Calculations on a freestanding (001)-oriented monoclinic ZrO2 (P21/c) thin film with a thickness of 6 cation layers (27 Å² surface cell, 2 O swapped for NH on each of the top and bottom faces) with r2SCAN+rVV10 (remark: not checked against measurements) yield a mean cation Bader charge QB in cation layer 1 from the surface, averaged over the upper and lower faces of 2.53 e, a mean cation Bader charge QB in cation layer 2 from the surface, averaged over the upper and lower faces of 2.64 e and a mean cation Bader charge QB in cation layer 3 from the surface, averaged over the upper and lower faces of 2.67 e.

With r2SCAN+rVV10, we obtain for a slab model of the tetragonal HfO2 (100) surface (P42/nmc, free-standing, 10 cation layers) (bare slab, Miller indices for a 3.6 × 3.6 × 5.2 Å cell) (remark: not checked against measurements; it may have no barrier to the lower form; only metastable) a mean cation Bader charge QB in cation layer 1 from the surface, averaged over the upper and lower faces of 2.61 e, a mean cation Bader charge QB in cation layer 2 from the surface, averaged over the upper and lower faces of 2.64 e, a mean cation Bader charge QB in cation layer 3 from the surface, averaged over the upper and lower faces of 2.68 e, a mean cation Bader charge QB in cation layer 4 from the surface, averaged over the upper and lower faces of 2.67 e and a mean cation Bader charge QB in cation layer 5 from the surface, averaged over the upper and lower faces of 2.68 e.

Calculations on a free-standing (001) film of 3 cation layers cut from polar orthorhombic (Pca21) Hf0.5Zr0.5O2 (polar axis c, Hf and Zr in alternate planes, with 1 × (OH⁻ added on the positive face and H⁺ added on the negative face) per 26 Å² cell) with r2SCAN+rVV10 (remark: not checked against measurements) yield an average Bader charge on the cations of cation plane 1, counting from the surface with positive polarization charge of 2.63 e, an average Bader charge on the cations of cation plane 2, counting from the surface with positive polarization charge of 2.67 e and an average Bader charge on the cations of cation plane 3, counting from the surface with positive polarization charge of 2.63 e.